We ran the study of adsorption in HSE06+D4 (starting from r²SCAN+rVV10's structures) on the (101) surface of Ag2HgSnTe4 (I-4, No. 82) (slab: large) and found that its E<sub>ads</sub> of CO (HSE06+D4) is -0.33 eV.
When LaCuGa3 (P4/nmm) is calculated with r2SCAN, the density ρ is 7.09 g/cc, the signed distance to the hull of all other phases (positive above) is 53 meV/atom, the E<sub>coh</sub> is 3.82 eV/atom and the electronic DOS g(E<sub>F</sub>) is 0.39 per eV per atom.
We ran r2SCAN on ErNiAl (P-62m) and found that its majority-minus-minority spin polarisation of the current is 0.00 %, its smallest principal value of the plasma frequency tensor is 3.43 eV, its largest principal plasma frequency is 5.35 eV, its resistivity × mean free path (ρλ) is 12.2 10⁻¹⁶ Ω m², its best-axis resistivity scaling figure of merit ρ<sub>0</sub> × λ is 7.8 10⁻¹⁶ Ω m² and its worst-axis ρλ product is 16.9 10⁻¹⁶ Ω m².
We ran a hydrogen-like model (on r²SCAN's band mass) on aluminum in an interstitial position (Al<sub>i</sub>) in MgHgZn<sub>2</sub>S<sub>4</sub> (I-42m) (remark: a hydrogen-like estimate) and found that its donor transition level below the conduction band minimum is 0.03 eV.
We ran r2SCAN on Pt at infinite dilution in Zr<sub>6</sub>N<sub>5</sub> (C2/m) and found that its dissolution energy of platinum is 1.80 eV, its dissolution energy of platinum at saturation is 4.21 eV and its lattice volume change per dissolved platinum atom is 18.1 Å3.
When a (001)-oriented BiTa<sub>3</sub>O<sub>9</sub> surface (Pnma) is calculated with r2SCAN (remark: perhaps lowered by a distortion), the γ<sub>surf</sub> is 1.0 J m-2.
When a (100)-oriented TaV<sub>5</sub>C<sub>4</sub> surface (C2/m) is calculated with the study of adsorption in HSE06+D4 (starting from r²SCAN's structures), the energy of adsorption of oxygen from D4-corrected HSE06 is -2.63 eV.
When a (103)-oriented WMoC<sub>2</sub> surface (Pmm2) is calculated with r2SCAN, the γ<sub>surf</sub> is 3.7 J m-2.
We ran r2SCAN on Ba<sub>2</sub>LaBiO<sub>6</sub> (C2/m) and found that its E<sub>f</sub> is -2.6 eV/atom.
We ran r2SCAN on DyAlO3 (Pnma) and found that its rigidity modulus is 127 GPa and its Young's modulus (Y) is 317 GPa.
When Li<sub>2</sub>Ca<sub>6</sub>Tl (Fmmm) is calculated with r2SCAN, the E<sub>f</sub> is -0.1 eV/atom.
We ran r2SCAN on CaCdSi2P4 (I-4) and found that its E<sub>f</sub> is -0.5 eV/atom.
When MnN (P63/mmc) is calculated with r2SCAN, the cell volume per atom is 11 Å³ per atom.
When LiIr (P-6m2) is calculated with r2SCAN, the density ρ is 12.48 g/cc, the signed distance to the hull of all other phases (positive above) is 24 meV/atom, the E<sub>coh</sub> is 4.61 eV/atom and the electronic DOS g(E<sub>F</sub>) is 0.54 per eV per atom.
When Mg<sub>2</sub>Pt<sub>3</sub>Ga (R-3m) is calculated with r2SCAN, the E<sub>f</sub> is -0.8 eV/atom.
When a (111)-oriented rock-salt lead polonide surface is calculated with r²SCAN+rVV10, the γ<sub>surf</sub> is 0.4 J m-2.